Crystal & Space group & System & Method & Remark & Result \\
\hline
Hf2Ta3VC6 & P3m1 & v_{C}⁰ center (site 2 of 6), 48-atom cell, from the pure elements & TM & doubtful: it includes the strain energy of another functional's geometry & E_form 1.33 eV \\
NbAuSe2 & P63/mmc & (11-20) surface, 8.5 Å film & PET-OMAD-S (machine-learned potential) & - & specific surface energy 0.90 J m⁻² \\